DFT results

IrCoSr₃O₆(10-11) [R-3c, No. 167], top layer Sr, then O, from the bulk band edges
functional: HSE06
electron affinity χ: 2.61 eV

NbTbBa₂O₆(100) [I4/m, No. 87], top layer O, then O and Ba₂TbNbO₂
functional: r²SCAN
γ_surf: 1.14 J m-2

Al₂Au₄La₃(001) [C2/m, No. 12], top layer Au, then Al
functional: r²SCAN
WF: 3.39 eV

diamond (C), substitutional P (P_C)
functional: HSE06
emission bandwidth at 300 K for hole capture by a center of charge 0: 0.24 eV

HfI₄ [C2/c, No. 15], Te substitutional on I (Te_I), site 8f at 0.17 0.12 0.37
functional: r²SCAN+rVV10 with HSE06 band edges
emission FWHM at 300 K for electron capture in charge state 0: 0.40 eV

ordered Mg₀.₅Zn₀.₅Se(11-3) [Cm, No. 8], top layer MgZnSe₂, then MgZnSe₂, from the bulk band edges
functional: r²SCAN+rVV10
VBM depth below vacuum: 6.25 eV

tetragonal LaOCl [P4/nmm], neutral O vacancy, O-rich
functional: r²SCAN
E_f: 6.75 eV

Ca5SeS4 [C2/m], Mn on Ca's site, site 4i at 0.4 0 0.6
functional: r²SCAN with HSE06 band edges
number of unpaired electrons in the +2 charge state: 3
number of unpaired electrons in the +1 charge state: 4
number of unpaired electrons in the 0 charge state: 5

GeAt₄O₁₂ [P-1, No. 2], N substitutional on O (N_O), site 2i at 0.19 0.04 0.19
functional: HSE06
remark: further charges may be stable
charge-state transition level (3+/2+) referenced to the VBM: 1.17 eV
charge-state transition level (3+/2+) under the CBM: 2.13 eV
charge-state transition level (2+/1-) referenced to the VBM: 1.33 eV
charge-state transition level (2+/1-) under the CBM: 1.97 eV

Y₄GeS₃(101) [I4/mmm, No. 139], top layer a half-occupied layer of YS, then YS and YGe
functional: r²SCAN
γ_surf: 1.06 J m-2

BiSnZr(100) [P4/nmm, No. 129], top layer a half-occupied layer of BiSnZr, then BiSnZr
functional: r²SCAN+rVV10
WF: 4.34 eV

2H-InCuO₂ [P6₃/mmc, No. 194], N substitutional on O (N_O)
functional: r²SCAN with HSE06 band edges
remark: further charges may be stable
charge-state transition level (0/1-) referenced to the VBM: 0.65 eV
charge-state transition level (0/1-) under the CBM: 1.04 eV